Ac2ScAlO6 (Fm-3m) was studied in r2SCAN+rVV10, where its lowest optical vibration at Γ equals -116 cm⁻¹ and its highest vibration at Γ, with the longitudinal shift equals 769 cm⁻¹.
cubic CdS4Zn3 (#215) was studied in perturbation theory (r2SCAN), where its electronic permittivity, as AMSET was given it equals 5.5.
Within r2SCAN, of the electrons alone, orthorhombic Br2ClKMg (#63) is found to have a birefringence of 0.023 and a refractive index of 1.726.
Within r2SCAN, of the electrons alone, at long wavelengths, monoclinic Hg3Se4Tl2 (#15) is found to have a birefringence of 0.267 and a refractive index of 3.160.
Within DFT (r2SCAN), CaGa (Cmcm) is found to have a resistivity at 300 K of 40.5 μΩ cm.
Within DFT (r2SCAN), monoclinic Na2O6TiW (#14) is found to have a magnetic moment of 0.00 μB/atom.
rhombohedral Au3Rb2Sb2Tl (#166) was studied in r2SCAN+rVV10, where its magnetic moment equals 0.00 μB/atom.
tetragonal AsCdLaO (#129) was studied in DFT (r2SCAN), where its density equals 6.83 g/cm³, its energy above competing phases equals -83 meV/atom and its cohesive energy equals 4.70 eV/atom.
rhombohedral BrCl2Cs (#166) was studied in r2SCAN+rVV10, where its change of the mean refractive index with pressure equals 47.98 10⁻³ per GPa, its largest stress-optic coefficient equals 48.2 per TPa, its largest acousto-optic figure of merit for longitudinal sound equals 97.62 10⁻¹⁵ s³/kg and its largest Brillouin figure n⁷p²/ρv equals 1101.5 10⁻⁹ m² s/kg.
tetragonal K2MgPd2 (#129) (wavelength: 633, thickness: 10) was studied in DFT (r2SCAN), where its mean absorption of a small sphere in water from 400 to 700 nm equals 63.6 μm² per μm³, its mean absorption of a small sphere in water from 700 to 1350 nm equals 14.2 μm² per μm³ and its mean ε2 of the transitions between bands from 800 to 2500 nm equals 10.5.
Within optB86b-vdW, NbOI2Cl (C2) is found to have a density of 4.61 g/cm³ and an energy above competing phases of 1 meV/atom.
rhombohedral N2NaNb (#166) was studied in r2SCAN+rVV10, where its formation energy equals -1.03 eV/atom.
Within r2SCAN+rVV10, trigonal CuMnNaS2 (#156) is found to have a magnetic moment of 0.00 μB/atom.
YbCd (Pm-3m) was studied in phonons alone in r2SCAN, at 300 K, where its mean free path of electrons at 300 K in r2SCAN equals 11.3 nm.
KTi3Bi3Te (R-3m) was studied in DFT (r2SCAN), where its root-mean-square Fermi velocity equals 3.34 10⁵ m/s and its ratio of the middle to the lowest plasma frequency equals 5.3.
Within DFT (r2SCAN), scheelite-type CaMoO4 is found to have a hole mass in the heaviest direction of 16.62 mₑ, a holes' distance to the next band at their edge of 0.00 eV, an electrons' least distance to the next band, among the states near their edge of 0.22 eV and a holes' least distance to the next band, among the states near their edge of 0.00 eV.
tetragonal Br5Cd2Cs3I2 (#139) was studied in r2SCAN+rVV10, where its formation energy equals -1.51 eV/atom.
monoclinic AgBi2Na4Pb (#6) was studied in r2SCAN+rVV10, where its formation energy equals -0.30 eV/atom.
Within r2SCAN+rVV10, SrIrAs (Pnma) is found to have a magnetic moment of 0.00 μB/atom.
Within r2SCAN+rVV10, orthorhombic FePSc (#62) is found to have a frequency of ⁴⁵Sc's highest NQR line of 1.08 MHz.
Within DFT (r2SCAN), hexagonal As2Ba2OZn2 (#187) is found to have a magnetic moment of 0.00 μB/atom.
orthorhombic Ca2Si was studied in hybrid DFT (HSE06), where its volume equals 27.7 Å³/atom.
Within DFT (r2SCAN), trigonal Ge3Li2Zn (#156) is found to have a volume of 17.0 Å³/atom.
Within r2SCAN, of the electrons alone, rhombohedral KNi2S3 (#166) is found to have a refractive index of 3.135.
LuZnIn2 (P4/mmm) was studied in DFT-PBEsol, where its formation energy equals -0.35 eV/atom.
Within hybrid DFT (HSE06), H20Si17O7F14 (P1) is found to have a calculated band gap of 4.64 eV.
Within DFT (r2SCAN), trigonal Li2N2Zr (#164) is found to have a volume of 10.1 Å³/atom.
monoclinic CaSb2 (#11) was studied in r2SCAN+rVV10, where its formation energy equals -0.73 eV/atom.
hexagonal GaO3Rh (#194) was studied in DFT (r2SCAN), where its electronic permittivity by r2SCAN equals 6.35.
rhombohedral Li2MgO3Ti (#160) was studied in DFT (r2SCAN), where its largest atomic moment equals 1.08 μB, its magnetisation equals 0.00 T and its lead of parallel spins over the best other order equals -129 meV per magnetic atom.
NaAlSe2 (I4/mcm) was studied in hybrid DFT (HSE06), where its calculated band gap equals 3.21 eV.
Within hybrid DFT (HSE06), RbAg2VS4 (Ama2) is found to have a calculated least direct gap of 2.00 eV.